slab model of the monoclinic ZrO2 (-101) surface (P21/c, free-standing, 8 cation layers), with 1 × (O added as a peroxide) on each face per 35 Å² cell / r2SCAN+rVV10 (remark: not checked against measurements) / mean cation q_Bader (cation layer 7 from the higher-E_vac face): 2.67 e / mean cation q_Bader (cation layer 8 from the higher-E_vac face): 2.61 e